With r2SCAN+rVV10, we obtain for the reaction O-SiH3* + N2O → O-SiH2(OH)* + N2 (oxidant's insertion; following O-H* + SiH3(NiPr2) → O-SiH3* + HNiPr2; the grafted Si is bonded to one O of the surface) on α-cristobalite SiO2(101) with 4.9 single silanols per nm² (1.63 nm² cell) a Bader charge of the reacting Si atom at the transition state of 2.90 e, a Bader charge of the reacting H atom at the transition state of -0.39 e, a Bader charge of the reacting N atom at the transition state of 0.06 e and a Bader charge of the reacting O atom at the transition state of -0.51 e. With r2SCAN+rVV10, we obtain for the etch step (*N)2(*NH)SiF + H2O(g) → (*N)2SiF(OH)···*NH2 (H2O adding across the Si-N back bond (to *NH); biaxially strained by -2%) on NH2/NH-terminated β-Si3N4(0001) (6.0 NH2/nm², 6.0 NH/nm²) (cell area 1.44 nm²) (remark: charges from the smooth valence density) a Bader charge of the reacting Si atom at the transition state of 3.16 e, a Bader charge of the reacting N atom at the transition state of -1.93 e, a Bader charge of the reacting O atom at the transition state of -1.40 e and a Bader charge of the reacting H atom at the transition state of 0.58 e.